Crystal & Case & Functional & Remark & Result \\
\hline
Bi_3 adsorbed on 4H-SiC(0001) precovered with 1 ML of H (one atop each topmost Si) & lowest flat-lying form & r2SCAN+rVV10 & - & shortest Bi-Bi distance within the cluster 2.86 Å; shortest distance to a surface H atom 3.17 Å; net Bader charge on the cluster 0.07 e; net Hirshfeld spin moment on the cluster 1.0 μB; adhesion energy against the free cluster frozen in this shape (positive if bound) 0.42 eV \\
substitutional As at the Si dangling-bond site (three N neighbours) near the interface between Si$_{3}$N$_{4}$ and the polar faces of Al$_{0.25}$Ga$_{0.75}$N & 5.1 Å into the amorphous Si3N4 from interface 2, the N face, (000-1), of Al0.25Ga0.75N against Si3N4 & r2SCAN & one site in one model; the same calculation in HSE06 missed its lab check & transition level above valence band of Al0.25Ga0.75N (0/-1) 2.30 eV \\